First-principles data

- amorphous TiO2 film surface with an areal OH density of 4.1/nm², reaction Hf(OtBu)4 → Hf(OtBu)3* + OtBu* (Hf(OtBu)4 = tetrakis(tert-butoxo)hafnium), cell footprint 1.46 nm²: r2SCAN+rVV10 (remark: crowded by its periodic images; one patch of a glass that a learned potential made) Hf-O distance at the transition state (a bond that the reaction forms) 2.05 Å, O-Ti distance at the transition state (a bond that the reaction forms) 1.80 Å, Hf-O distance at the transition state (a bond that the reaction breaks) 3.20 Å, lower bound on the transition state's imaginary frequency 60 cm-1
- Pt_6 cluster on graphene, lowest-energy geometry found, no chemical reaction with the support: r2SCAN+rVV10 (remark: this method missed its lab check) binding energy per atom against isolated adatoms (positive if bound) 1.97 eV, energy to detach one atom as an isolated adatom 2.93 eV, energy per atom relative to the bulk metal 2.40 eV, binding energy per atom against free atoms (positive if bound) 3.71 eV, energy to split into adsorbed clusters of 4 and 2 atoms 3.95 eV, energy to split into adsorbed clusters of 3 and 3 atoms 3.65 eV
- outward H diffusion at RhAl(110) (Al/Rh termination), 1.3 H/nm², most stable site at depth 2.15–4.3 Å → most stable subsurface site at depth ≤ 2.15 Å, no tunneling correction: BEEF-vdW + harmonic transition-state theory on rescaled rev-vdW-DF2 geometries and vibrations (remark: not checked against measurements) log10 of the rate constant in s⁻¹ (200 °C) 11.0, log10 of the rate constant in s⁻¹ (300 °C) 11.4, log10 of the rate constant in s⁻¹ (400 °C) 11.6
- monoclinic HfO2 (P21/c), F on O's site next to Sn on Hf's site, charge -1, on the O site with 3 Hf at 2.04 to 2.14 Å: r2SCAN (remark: such values missed their lab check) initial-state O 1s binding-energy shift from the perfect crystal (one atom 2.4 Å from the defect's centre, the 3rd highest in value of 3 sorts there) -0.64 eV, initial-state O 1s binding-energy shift from the perfect crystal (one atom 2.4 Å from the defect's centre, the 2nd highest in value of 3 sorts there) -0.40 eV, initial-state O 1s binding-energy shift from the perfect crystal (one atom 2.4 Å from the defect's centre, the highest in value of 3 sorts there) -0.31 eV, initial-state O 1s binding-energy shift from the perfect crystal (one atom 2.9 Å from the defect's centre) -0.68 eV, initial-state O 1s binding-energy shift from the perfect crystal (one atom 3.1 Å from the defect's centre, the lower in value of 2 sorts there) -0.51 eV, initial-state O 1s binding-energy shift from the perfect crystal (one atom 3.1 Å from the defect's centre, the higher in value of 2 sorts there) -0.11 eV
- Ta–Bi pair (neutral atoms, isolated), pair potential normalized to the Coulomb repulsion of the bare nuclei, lowest electronic state obtained: scalar-relativistic r2SCAN (remark: not checked against measurements; lacks spin-orbit coupling, which matters here) screening function (2 Å apart) 6.39e-05, screening function (2.2 Å apart) -2.61e-05, screening function (2.4 Å apart) -6.59e-05
- one Cu adatom on Cu(100) with substitutional Mn at x = 0.25 in the first atomic layer: PBEsol (remark: not checked against measurements; the added element's arrangement is assumed) hopping diffusion barrier in the easiest direction 0.620 eV, barrier for exchange with a surface atom 0.941 eV
- gas-phase dissociation Si(CH2SiMe3)(OMe)3 → Si(CH2SiMe3)(OMe)2 + OCH3: ωB97M-V//ωB97X-D3(BJ) (remark: not checked against measurements) bond dissociation energy at 0 K 5.26 eV
- N2H4 adsorbed on Ru(0001) with a precoverage of 9.8 NH nm⁻², 1.02 nm² of surface per periodic cell: RPBE//rev-vdW-DF2 (remark: the same calculation in rev-vdW-DF2 missed its lab check on clean surfaces; the layer rearranges into a higher form than its reference, and a lower one may exist) adsorption energy (negative if bound) 0.27 eV, change in adsorption energy from the clean surface (positive if weaker) 1.05 eV
- the gas-phase dissociative electron attachment e⁻ + ZrCl4(NMe3) → ZrCl3(NMe3) + Cl⁻: ωB97M-V//ωB97X-D3(BJ) (remark: not checked against measurements) thermochemical threshold energy at 0 K 1.07 eV
- gaseous Co(CO)3: PBE0-D3(BJ) Co-C distance (centre to ligand) 1.806 Å, intrinsic atomic orbital charge on the central Co 0.63 e, Bader charge on the central Co 0.65 e
- gas-phase reaction AlEt3 + HF → AlEt2F + C2H6: CCSD(T)//PBE0-D3(BJ) (remark: not checked against measurements; the reactants first form a complex; the barrier from the reactants' complex may be much higher) activation enthalpy at 298 K (one step, from separated reactants) -22.3 kJ/mol
- amorphous SiO2 film surface with an areal OH density of 4.1/nm², reaction [C4H11O2Si]* + Mo(CO)6 → [C4H11O2Si]Mo(CO)5* + CO at a full inhibitor layer of butyltrihydroxysilane (bound by Si(nBu)(OH)3 + H* → SiC4H11O2* + H2O; 2.8 per nm²), less one molecule per cell,, cell footprint 1.45 nm²: r2SCAN+rVV10 (remark: one patch of a glass that a learned potential made; the slab has a lower form) reacting Mo-O distance at the transition state 2.83 Å, reacting Mo-C distance at the transition state 2.83 Å
- otherwise H-terminated Si(110), loss peak (mostly the Si-H stretch of SiH bonded to Ge and two Si) in the infrared difference spectrum (after less before, reacting groups only, field normal to the surface, 20 cm-1 line width) of the step SiH2Cl* → SiH* + HCl(g) (at two bonded surface atoms (Ge-SiH2Cl and Ge-H)), cell covering 1.3 square nanometres: r2SCAN+rVV10 (remark: not checked against measurements; this method's intensities are noisy on Si and Ge, and weak ones by twofold or more; the product may have lower forms) infrared intensity lost (per cell, as that of one line of the same height) 5.5 km/mol
- wurtzite Al0.75Sc0.25N alloyed with Y at 8.33% of the cation sites, fully relaxed, single Al32Sc12Y4N48 SQS: r2SCAN+rVV10 (remark: not checked against measurements) lattice constant a 3.284 Å, lattice constant c 5.031 Å
- ScAl3 (Pm-3m), Cl replacing Al: LAK + defect scattering theory (remark: not checked against measurements) residual resistivity in the dilute limit 24.5 μΩ cm per at.%
- amorphous InGaZnO_x (In/Ga/Zn molar ratio 1/3/2), O atom (bonded to 1 In, 1 Ga and 2 Zn; 3.30 Å from the defect) at interstitial H (charge -1; as a hydroxyl; nearest metals Ga at 2.4 Å, Ga at 2.5 Å, Zn at 2.6 Å, Zn at 2.7 Å and In at 2.8 Å): r2SCAN (remark: not checked against measurements; a learned potential made the glass; metals trap two of the electrons, and in HSE06 such forms are almost never as stable as charge +1; without the cell's charged background, about 0.2 eV higher per unit of positive charge; with the core hole its sign may differ) initial-state O 1s binding-energy shift (relative to its element's mean in the defect-free film) -0.07 eV, initial-state O 1s binding-energy shift (relative to the same atom without the defect) -0.31 eV